{"compound": "cubic BN", "system": "Ba dopant on a B site (BaB), using elemental reference phases for the atomic chemical potentials", "method": "HSE06", "remark": "not converged with the cell's size; not checked against measurements", "ΔHf (EF = E_VBM + Eg/2) [eV]": 19.09, "most stable charge state with the Fermi level at midgap [e]": -1, "defect formation energy at the valence band maximum (q = -1) [eV]": 21.99}
{"compound": "orthorhombic Sb₂Se₃", "space_group": "Pnma", "system": "Br dopant on a Se site (BrSe), 4c Wyckoff site, 3 Sb neighbors at an average of 2.76 Å, chemical potentials referenced to the elemental phases (Δμi = 0)", "method": "HSE06", "remark": "a lower state may be missing; not checked against measurements", "ΔHf (EF = E_VBM + Eg/2) [eV]": -0.35, "most stable charge state with the Fermi level at midgap [e]": 1, "defect formation energy at the valence band maximum (q = +1) [eV]": -1.08, "defect formation energy at the valence band maximum (q = -1) [eV]": 1.43}
{"compound": "InAlP₂", "space_group": "P-4m2", "system": "Mn dopant on an Al site (MnAl), using elemental reference phases for the atomic chemical potentials", "method": "r2SCAN with HSE06 band edges", "remark": "not checked against measurements", "ΔHf (EF = E_VBM + Eg/2) [eV]": 0.83, "most stable charge state with the Fermi level at midgap [e]": -1}
{"compound": "stibnite Sb₂S₃", "space_group": "Pnma", "system": "Pd in an interstitial position (Pdᵢ), using elemental reference phases for the atomic chemical potentials", "method": "rev-vdW-DF2 with HSE06 band edges", "remark": "a lower state may be missing; not checked against measurements", "ΔHf (EF = E_VBM + Eg/2) [eV]": 0.38, "most stable charge state with the Fermi level at midgap [e]": 0.00}
{"compound": "ZrSiO4", "space_group": "I41/amd", "system": "Be on Si's site, with the pure elements as reservoirs", "method": "rev-vdW-DF2 with HSE06 band edges", "remark": "not checked against measurements", "ΔHf (EF = E_VBM + Eg/2) [eV]": 2.34, "most stable charge state with the Fermi level at midgap [e]": -2}
{"compound": "GaAlSb₂", "space_group": "P-4m2", "system": "N in an interstitial position (Nᵢ), ordered alloy, chemical potentials referenced to the elemental phases", "method": "rev-vdW-DF2 with HSE06 band edges", "remark": "a lower state may be missing; not checked against measurements", "ΔHf (EF = E_VBM + Eg/2) [eV]": 1.20, "most stable charge state with the Fermi level at midgap [e]": 0.00}
{"compound": "HfZrO₄", "space_group": "P2₁", "system": "Pb dopant on a Hf site (PbHf), ordered alloy, chemical potentials referenced to the elemental phases", "method": "rev-vdW-DF2 with HSE06 band edges", "remark": "not checked against measurements", "ΔHf (EF = E_VBM + Eg/2) [eV]": 8.48, "most stable charge state with the Fermi level at midgap [e]": -2}
{"compound": "ScAl7N8", "space_group": "Cm", "system": "Ce on Al's site, an ordered alloy, on the 2a site with 4 N neighbours at a mean 1.91 Å, with the pure elements as reservoirs", "method": "rev-vdW-DF2 with HSE06 band edges", "remark": "not converged with the cell's size; not checked against measurements", "ΔHf (EF = E_VBM + Eg/2) [eV]": 2.13, "most stable charge state with the Fermi level at midgap [e]": 1}
{"compound": "GaAl₃P₄", "space_group": "P-43m", "system": "Mg in an interstitial position (Mgᵢ), ordered alloy, chemical potentials referenced to the elemental phases", "method": "r2SCAN with HSE06 band edges", "remark": "a lower state may be missing; not checked against measurements", "ΔHf (EF = E_VBM + Eg/2) [eV]": 1.18, "most stable charge state with the Fermi level at midgap [e]": 2}
{"compound": "zinc-blende CdS", "space_group": "F-43m", "system": "Ba on Cd's site, with the pure elements as reservoirs", "method": "rev-vdW-DF2 with HSE06 band edges", "remark": "not converged with the cell's size; not checked against measurements", "ΔHf (EF = E_VBM + Eg/2) [eV]": -1.97, "most stable charge state with the Fermi level at midgap [e]": 0.00}
{"compound": "Al₇BN₈", "space_group": "Cm", "system": "Li dopant on an Al site (LiAl), chemically ordered alloy, 4b position with a first shell of 4 N at a mean radius of 1.90 Å, each μ fixed at its elemental-phase value", "method": "rev-vdW-DF2 with HSE06 band edges", "remark": "a lower state may be missing; not checked against measurements", "ΔHf (EF = E_VBM + Eg/2) [eV]": 3.28, "most stable charge state with the Fermi level at midgap [e]": -2}
{"compound": "rhombohedral LiNbO₃", "space_group": "R3c", "system": "Re dopant on a Li site (ReLi), using elemental reference phases for the atomic chemical potentials", "method": "rev-vdW-DF2 with HSE06 band edges", "remark": "not checked against measurements", "ΔHf (EF = E_VBM + Eg/2) [eV]": 1.68, "most stable charge state with the Fermi level at midgap [e]": 4}
{"compound": "rhombohedral YOF", "space_group": "R-3m", "system": "As dopant on an O site (AsO), using elemental reference phases for the atomic chemical potentials", "method": "HSE06", "remark": "not checked against measurements", "ΔHf (EF = E_VBM + Eg/2) [eV]": 9.35, "most stable charge state with the Fermi level at midgap [e]": 1, "defect formation energy at the valence band maximum (q = +5) [eV]": -5.56, "defect formation energy at the valence band maximum (q = +3) [eV]": -0.18, "defect formation energy at the valence band maximum (q = +1) [eV]": 6.03, "defect formation energy at the valence band maximum (q = 0) [eV]": 9.36}
{"compound": "MgZn₃Se₄", "space_group": "P-43m", "system": "Mo dopant on a Zn site (MoZn), ordered alloy, chemical potentials referenced to the elemental phases", "method": "rev-vdW-DF2 with HSE06 band edges", "remark": "not checked against measurements", "ΔHf (EF = E_VBM + Eg/2) [eV]": 3.39, "most stable charge state with the Fermi level at midgap [e]": 1}
{"compound": "Aurivillius-phase SrBi₂Ta₂O₉", "space_group": "Cmc2₁", "system": "Au in an interstitial position (Auᵢ), using elemental reference phases for the atomic chemical potentials", "method": "r2SCAN with HSE06 band edges", "remark": "a lower state may be missing; not checked against measurements", "ΔHf (EF = E_VBM + Eg/2) [eV]": 2.59, "most stable charge state with the Fermi level at midgap [e]": 1}
{"compound": "Ga₇AlAs₈", "space_group": "F-43m", "system": "H dopant on an As site (HAs), ordered-alloy host, Wyckoff position 16e, coordinated by 4 Ga atoms (mean bond length 2.46 Å), elemental reservoirs", "method": "rev-vdW-DF2 with HSE06 band edges", "remark": "not checked against measurements", "ΔHf (EF = E_VBM + Eg/2) [eV]": 2.75, "most stable charge state with the Fermi level at midgap [e]": 0.00}
{"compound": "ordered inverse spinel Zn₂SnO₄", "space_group": "P4₁22", "system": "Sc dopant on a Zn site (ScZn), at the 4a Wyckoff position, CN = 6 (O), d_avg = 2.13 Å, Δμi = 0 for all exchanged species, referenced to the pure elements", "method": "rev-vdW-DF2 with HSE06 band edges", "remark": "not checked against measurements", "ΔHf (EF = E_VBM + Eg/2) [eV]": -5.85, "most stable charge state with the Fermi level at midgap [e]": 1}
{"compound": "Al₈SbAs₇", "space_group": "F-43m", "system": "Ta dopant on an Al site (TaAl), ordered-alloy host, Wyckoff position 16e, coordinated by 4 As atoms (mean bond length 2.48 Å), elemental reservoirs", "method": "HSE06", "remark": "a hybrid suits this metal reservoir poorly; not checked against measurements", "ΔHf (EF = E_VBM + Eg/2) [eV]": 2.70, "most stable charge state with the Fermi level at midgap [e]": 0.00, "defect formation energy at the valence band maximum (q = +2) [eV]": 1.83, "defect formation energy at the valence band maximum (q = +1) [eV]": 1.99, "defect formation energy at the valence band maximum (q = 0) [eV]": 2.70}
{"compound": "PbZrO₃", "space_group": "Pbam", "system": "Bi dopant on a Pb site (BiPb), on the 4h site with 8 O neighbours at a mean 2.73 Å, elemental reservoirs", "method": "r2SCAN with HSE06 band edges", "remark": "not checked against measurements", "ΔHf (EF = E_VBM + Eg/2) [eV]": 0.35, "most stable charge state with the Fermi level at midgap [e]": 1}
{"compound": "MgAl₂O₄ spinel", "system": "Li dopant on an Al site (LiAl), using elemental reference phases for the atomic chemical potentials", "method": "rev-vdW-DF2 with HSE06 band edges", "remark": "not checked against measurements", "ΔHf (EF = E_VBM + Eg/2) [eV]": 4.35, "most stable charge state with the Fermi level at midgap [e]": -2}
{"compound": "YAG (Y3Al5O12)", "space_group": "Ia-3d", "system": "Pb on Y's site, with the pure elements as reservoirs", "method": "rev-vdW-DF2 with HSE06 band edges", "remark": "not checked against measurements", "ΔHf (EF = E_VBM + Eg/2) [eV]": 7.62, "most stable charge state with the Fermi level at midgap [e]": -1}
{"compound": "cubic Sc2O3", "space_group": "Ia-3", "system": "Ta on Sc's site, on the 24d site with 6 O neighbours at a mean 2.12 Å, with the pure elements as reservoirs", "method": "rev-vdW-DF2 with HSE06 band edges", "remark": "not checked against measurements", "ΔHf (EF = E_VBM + Eg/2) [eV]": 1.38, "most stable charge state with the Fermi level at midgap [e]": 2}
{"compound": "YAl₃N₄", "space_group": "Cm", "system": "Ba dopant on an Al site (BaAl), ordered-alloy cell, site 2a, N coordination number 4, mean distance to these N atoms 1.96 Å, with elemental reference states as the atomic chemical potentials", "method": "rev-vdW-DF2 with HSE06 band edges", "remark": "not converged with the cell's size; not checked against measurements", "ΔHf (EF = E_VBM + Eg/2) [eV]": 2.79, "most stable charge state with the Fermi level at midgap [e]": -1}
{"compound": "BiSbTe3", "space_group": "P2/m", "system": "Ir on Bi's site, an ordered alloy, with the pure elements as reservoirs", "method": "HSE06", "remark": "an unsure finite-size correction; a hybrid suits this metal reservoir poorly; not checked against measurements", "ΔHf (EF = E_VBM + Eg/2) [eV]": 0.19, "most stable charge state with the Fermi level at midgap [e]": 0.00, "defect formation energy at the valence band maximum (q = 0) [eV]": 0.19}
{"compound": "MgZnO2", "space_group": "Pmc21", "system": "Pd on Mg's site, an ordered alloy, with the pure elements as reservoirs", "method": "HSE06", "remark": "a hybrid suits this metal reservoir poorly; not checked against measurements", "ΔHf (EF = E_VBM + Eg/2) [eV]": 6.42, "most stable charge state with the Fermi level at midgap [e]": 0.00, "defect formation energy at the valence band maximum (q = +2) [eV]": 4.43, "defect formation energy at the valence band maximum (q = +1) [eV]": 4.81, "defect formation energy at the valence band maximum (q = 0) [eV]": 6.42, "defect formation energy at the valence band maximum (q = -1) [eV]": 9.54}
{"compound": "3R-MoS₂", "system": "Pd in an interstitial position (Pdᵢ), using elemental reference phases for the atomic chemical potentials", "method": "r2SCAN+rVV10 with HSE06 band edges", "remark": "a lower state may be missing; not checked against measurements", "ΔHf (EF = E_VBM + Eg/2) [eV]": 1.35, "most stable charge state with the Fermi level at midgap [e]": 0.00}
{"compound": "tellurantimony (Sb₂Te₃)", "system": "Ca dopant on a Sb site (CaSb), using elemental reference phases for the atomic chemical potentials", "method": "r2SCAN+rVV10 with HSE06 band edges", "remark": "an unsure finite-size correction; not checked against measurements", "ΔHf (EF = E_VBM + Eg/2) [eV]": -3.35, "most stable charge state with the Fermi level at midgap [e]": -1}
{"compound": "zinc blende GaP", "system": "Au in an interstitial position (Auᵢ), using elemental reference phases for the atomic chemical potentials", "method": "r2SCAN with HSE06 band edges", "remark": "a lower state may be missing; not checked against measurements", "ΔHf (EF = E_VBM + Eg/2) [eV]": 3.17, "most stable charge state with the Fermi level at midgap [e]": 1}
{"compound": "Ga₃AlP₄", "space_group": "P-43m", "system": "Pd in an interstitial position (Pdᵢ), ordered alloy, chemical potentials referenced to the elemental phases", "method": "HSE06", "remark": "a lower state may be missing; a hybrid suits this metal reservoir poorly; not checked against measurements", "ΔHf (EF = E_VBM + Eg/2) [eV]": 0.82, "most stable charge state with the Fermi level at midgap [e]": 0.00, "defect formation energy at the valence band maximum (q = 0) [eV]": 0.82}
{"compound": "luzonite Ga₃AlAs₄", "system": "W in an interstitial position (Wᵢ), ordered alloy, chemical potentials referenced to the elemental phases", "method": "r2SCAN with HSE06 band edges", "remark": "a lower state may be missing; not checked against measurements", "ΔHf (EF = E_VBM + Eg/2) [eV]": 4.79, "most stable charge state with the Fermi level at midgap [e]": 1}
{"compound": "paraguanajuatite (Bi₂Se₃)", "system": "I dopant on a Se site (ISe), 6c Wyckoff site, 3 Bi neighbors at an average of 2.85 Å, chemical potentials referenced to the elemental phases (Δμi = 0)", "method": "HSE06", "remark": "not checked against measurements", "ΔHf (EF = E_VBM + Eg/2) [eV]": -0.10, "most stable charge state with the Fermi level at midgap [e]": 1, "defect formation energy at the valence band maximum (q = +1) [eV]": -0.52}
{"compound": "α-quartz GeO₂", "system": "Fe in an interstitial position (Feᵢ), using elemental reference phases for the atomic chemical potentials", "method": "r2SCAN with HSE06 band edges", "remark": "a lower state may be missing; not checked against measurements", "ΔHf (EF = E_VBM + Eg/2) [eV]": -0.14, "most stable charge state with the Fermi level at midgap [e]": 2}